compound & case & functional & remark & conduction band offset (GaS's edge minus the polar layer's) [eV] & conduction band edge of GaS relative to the vacuum below the polar layer [eV] \\
\hline
monolayer GaS on a polar monolayer of α-In2Se3-type Ga2Te3 & 2×2 on √3×√3 cells, rotated by 30°, the polar layer strained to fit, the polar layer's dipole away from GaS, which lies on its sixfold side & HSE06 on r2SCAN+rVV10 geometries & not checked against measurements & 1.253 & -2.712 \\